Calculated properties

1. monoclinic Bi1 Na6 O8 Ta1 in P2: HSE06 calculated VBM–CBM gap 3.61 eV
2. triclinic Bi2 Cl1 Nb1 O5 in P-1: HSE06 calculated VBM–CBM gap 3.58 eV
3. monoclinic Hf1 Se3 Te1 Zr1 in C2/m: HSE06 calculated VBM–CBM gap 0.50 eV
4. orthorhombic Ag1 In1 Mg2 S4 in Pmn2_1: HSE06 calculated VBM–CBM gap 2.87 eV
5. tetragonal As4 Be1 Ga2 Ge1 in I-42m: HSE06 calculated VBM–CBM gap 1.34 eV
6. monoclinic Al4 C3 N1 Y1 in C2/m: r2SCAN calculated VBM–CBM gap 1.02 eV
7. triclinic La2 Mo2 O9 in P1: HSE06 calculated VBM–CBM gap 4.26 eV
8. tetragonal As4 Hg1 Si2 Zn1 in I-4: DD-RSH-CAM with spin-orbit coupling calculated VBM–CBM gap 1.40 eV
9. hexagonal Ca1 Mg2 Te3 in P6_3/mmc: HSE06 calculated VBM–CBM gap 2.34 eV
10. triclinic Lu1 Te3 in P-1: r²SCAN+rVV10 calculated VBM–CBM gap 0.00 eV
11. triclinic Ge1 Hf2 O8 Si1 in P-1: HSE06 calculated VBM–CBM gap 6.33 eV
12. rhombohedral Cs6 Sb2 Te1 Zn1 in R-3m: HSE06 calculated VBM–CBM gap 1.63 eV
13. monoclinic Br36 Hf1 Mg6 Pd5 in C2: HSE06 calculated VBM–CBM gap 2.02 eV
14. Cd4BeS5 in I-4: HSE06 calculated VBM–CBM gap 2.64 eV
15. Nb6IrSn in Pm-3: r2SCAN calculated VBM–CBM gap 0.00 eV
16. rhombohedral Lu1 Te3 Y1 in R3m: HSE06+D3 calculated VBM–CBM gap 1.18 eV